{"formula": "CoAg4Sn", "sg": "C2/m", "xc": "DFT (r2SCAN)", "remark": "without LO-TO splitting", "highest optical phonon frequency at Γ [cm^-1]": 166}
{"formula": "ZnGa2STe2Se", "sg": "P1", "case": "+0.8% biaxial strain in the (100) plane", "xc": "DFT (PBEsol)", "remark": "without LO-TO splitting", "highest optical phonon frequency at Γ [cm^-1]": 310}
{"formula": "LaCuTe", "sg": "#187", "xc": "hybrid DFT (HSE06)", "remark": "without LO-TO splitting", "highest optical phonon frequency at Γ [cm^-1]": 197}
{"formula": "Lu2NS", "sg": "#194", "xc": "PET-OMat-S (machine-learned potential)", "remark": "without LO-TO splitting", "highest optical phonon frequency at Γ [cm^-1]": 385}
{"formula": "Ba2ScRuO6", "sg": "#225", "xc": "hybrid DFT (HSE06)", "remark": "not the ground state; without LO-TO splitting", "highest optical phonon frequency at Γ [cm^-1]": 781}
{"formula": "Li3Tl2Br5", "sg": "#12", "case": "(001) in-plane biaxial strain of +1%, no out-of-plane cell relaxation", "xc": "DFT (r2SCAN)", "remark": "without LO-TO splitting", "highest optical phonon frequency at Γ [cm^-1]": 336}
{"formula": "Ca2FeO3", "sg": "#164", "xc": "PET-OMat-S (machine-learned potential)", "remark": "without LO-TO splitting", "highest optical phonon frequency at Γ [cm^-1]": 493}
{"formula": "AlBN2", "sg": "#6", "case": "+2.4% equibiaxial strain in (100)", "xc": "rev-vdW-DF2", "remark": "without LO-TO splitting", "highest optical phonon frequency at Γ [cm^-1]": 1399}